Simulation summary

Hg<sub>2</sub>GeSe<sub>4</sub> in I-4, #82 was studied in the study of doping limits (r2SCAN+rVV10, against HSE06's band edges), where its n-type dopability limit below the conduction-band minimum (CBM) equals -0.34 eV and its p-type dopability limit above the valence band edge equals 0.31 eV.